Relaxed structures from a DFT study of an ordered monolayer of the phosphonic acid C2H7O3P (R-PO(OH)2 → RPO3H* + ½ H2, R = ethyl) on bare Co(0001)

They can include metastable forms, forms that only their symmetry keeps from distorting, and reference structures, such as a clean host or a free molecule. Many lattices were held, and may come from another functional. Learned potentials proposed many of the starting structures, and made any amorphous part.

A slab (2 C, 16 Co, 6 H, 3 O and 1 P atoms, net moment 26.6 μB), relaxed in rev-vdW-DF2 with the first 8 atoms held:
28
Lattice="-4.9267 0 0 0 -4.2666 0 0 0 30" pbc="T T F"
Co -2.463 -2.844 1
Co 0 -2.844 1
Co -3.695 -0.711 1
Co -1.232 -0.711 1
Co -3.695 -3.555 3.001
Co -1.232 -3.555 3.001
Co -2.463 -1.422 3.001
Co 0 -1.422 3.001
Co -4.924 -2.838 5.025
Co -2.471 -2.838 5.044
Co -3.681 -0.712 5.05
Co -1.246 -0.722 5.034
Co -1.24 -3.551 6.928
Co -3.715 -3.559 6.97
Co -2.452 -1.455 7.045
Co -0.01 -1.403 6.957
O -4.547 -4.239 8.707
O -2.63 -1.596 9.129
P -3.579 -0.555 9.774
H -2.589 -2.841 9.862
O -2.713 -3.7 10.451
H -0.091 -2.191 10.706
C -4.593 -1.249 11.094
H -0.512 -0.545 11.187
H -3.035 -2.132 12.358
C -3.886 -1.441 12.44
H -3.521 -0.481 12.832
H -4.592 -1.862 13.173
